compound; theory; volume added by the dopant [Å³]; energy left once the dopant is taken out [eV]; volume change left once the dopant is taken out, in size [Å³]
Ga-doped a-Ti0.50(Si,Ge)0.50/Si0.5Ge0.5 contact sample 13 (dopant on Si site 2, plane 3, coordination: 1 Ge + 3 Si); r²SCAN; -0.635; 0.00016; 0.039
substitutional B on Si site 1 of plane 4, with 4 Si nearest neighbors, in sample 1 of an amorphous Ti0.50Si0.50 contact to Si; r²SCAN; -12.5; 0.00048; 0.0081
substitutional Sb on Si site 3 (1 Ti and 4 Si neighbors) in layer 2 of the a-Ti0.50Si0.50/Si interface (sample 17); r²SCAN; 10.8; 0.00071; 0.11
As-doped a-Ti0.50(Si,Ge)0.50/Si0.5Ge0.5 contact sample 12 (dopant on Si site 2, plane 3, coordination: 2 Ge + 2 Si); r²SCAN; 3.01; 0.0019; 0.23